LAK predicts that rhombohedral AuAsO2 [R-3m, #166] has a theoretical smallest direct gap of 2.032 eV.

GGA-PBEsol predicts that a sheet of In2GaSe2S has a theoretical smallest direct gap of 1.587 eV.